DFT results

When Rb₂IrF₆ (P-3m1, trigonal) is calculated with DFT-PBE, the net magnetic moment μ is 0.1 μB per atom. We ran DFT-r2SCAN on ScMn₈Ge₄ (P6/mmm, hexagonal) and found that its E_form is -0.1 eV/atom. When Ag₃F₈ (P-1, triclinic) is calculated with r²SCANh, the calculated minimum direct energy gap is 1.96 eV and the calculated density is 5.10 g/cc. We ran DFT-r2SCAN on Cu₁₀Te₄S₁₃ (I-42m, tetragonal) and found that its mean atomic volume is 20 Å³ per atom. We ran DFT-r2SCAN on ReB₄ (P6₃/mmc, hexagonal) and found that its modulus of rigidity is 240.8 GPa and its E-modulus is 579 GPa. We ran r²SCAN+U on KNaCo2O4 (I-4) and found that its calculated minimum direct energy gap is 1.49 eV. We ran DFT-r2SCAN on Fe₂VSi (Fm-3m, cubic) (non-spin-polarized) and found that its calculated density is 7.35 g/cc, its cohesive energy is 4.93 eV/atom and its density of states at the Fermi level is 1.828 per eV per atom. We ran DFT-r2SCAN on Ti3Cd (Pm-3m) and found that its E_form is 0.0 eV/atom. We ran DFT-PBE on NaYF₄ (Pmn2₁, orthorhombic) and found that its mean atomic volume is 13 Å³ per atom. We ran r²SCAN+rVV10 on KAg₂PSe₄ (I-42m, tetragonal) and found that its calculated density is 4.93 g/cc, its energy relative to competing phases is 2 meV per atom and its cohesive energy is 3.16 eV/atom. When FeTcF₇ (P-1, triclinic) is calculated with r²SCAN+U, the energy gain of the FM state over the most stable alternative spin configuration is -84 meV per magnetic atom. When HoPd₄Au₃ (I4/mmm, tetragonal) is calculated with vdW-DF3-opt2, the calculated density is 14.61 g/cc, the energy relative to competing phases is 16 meV per atom and the density of states at the Fermi level is 0.37 per eV per atom. When LiAgF₄ (I4/mcm, tetragonal) is calculated with DFT-r2SCAN, the net magnetic moment μ is 0.0 μB per atom. When Ba₂AgRuO₅ (P4/mmm, tetragonal) is calculated with r²SCAN linear response, mean field, the T_N^MFA (linear response) is 410 K. We ran DFT-r2SCAN on Mg₂AsN₃ (Cc, monoclinic) and found that its calculated density is 3.86 g/cc, its energy relative to competing phases is 29 meV per atom and its cohesive energy is 4.07 eV/atom. When Eu₂GaSi₃ (P-3m1, trigonal) is calculated with DFT-r2SCAN, the mean atomic volume is 21 Å³ per atom. We ran r²SCAN+rVV10 on LiCu₃Se₃ (Pmmn, orthorhombic) and found that its mean atomic volume is 19 Å³ per atom. We ran r²SCAN+U fit to orders, Monte Carlo on rutile MnF₂ (P4₂/mnm, tetragonal) and found that its Néel temperature TN from a fit to the energies of magnetic orderings is 59 K. In the lab, MnF2 (P42/mnm) shows a Néel temperature of 67 K (approximate). We ran DFT-r2SCAN on TaMoO₄ (P2/c, monoclinic) and found that its largest local moment is 1.52 μB and its Js is 0.00 T. When Sr(N₃)₂ (Fddd, orthorhombic) is calculated with DFT-HSE06, the calculated minimum direct energy gap is 5.00 eV. When RbLiSb₂O₆ (P-31m, trigonal) is calculated with r²SCAN+rVV10, the calculated density is 4.55 g/cc and the energy relative to competing phases is 3 meV per atom. We ran DFT-HSE06 on Bi2Be2O5 (C2/c) and found that its mean atomic volume is 12 Å³ per atom. We ran r²SCAN+rVV10 on CuCo2O4H (R-3m) and found that its bulk modulus is 225 GPa. When PbV2O6 (C2/c) is calculated with r²SCAN+rVV10, the net magnetic moment μ is 0.0 μB per atom. When PbPt₂I₆ (P-1, triclinic) is calculated with r²SCAN+rVV10, the E_form is -0.3 eV/atom. When Ca₅NiZn₂ (Fmmm, orthorhombic) is calculated with DFT-r2SCAN, the mean atomic volume is 28 Å³ per atom. When Hf₃Ir₃PbBi₂ (Imm2, orthorhombic) is calculated with DFT-r2SCAN, the modulus of rigidity is 48 GPa and the E-modulus is 130 GPa. We ran r²SCAN+U on Li₂MnTeO₆ (R3, rhombohedral) and found that its calculated density is 4.69 g/cc and its energy relative to competing phases is 6 meV per atom. We ran DFT-r2SCAN on K₂LiBO₃ (C2, monoclinic) and found that its net magnetic moment μ is 0.0 μB per atom. We ran DFT-r2SCAN on LaTiN2 (Pmmn) and found that its net magnetic moment μ is 0.0 μB per atom. When Ta7Te24I10 (P-1) is calculated with r²SCAN+rVV10, the calculated density is 6.71 g/cc, the energy relative to competing phases is 1 meV per atom, the cohesive energy is 3.59 eV/atom and the density of states at the Fermi level is 0.21 per eV per atom. We ran DFT-r2SCAN on Ti₂MnPtSb₂ (R3m, rhombohedral) and found that its calculated density is 8.48 g/cc, its energy relative to competing phases is 8 meV per atom, its cohesive energy is 4.53 eV/atom and its density of states at the Fermi level is 0.31 per eV per atom.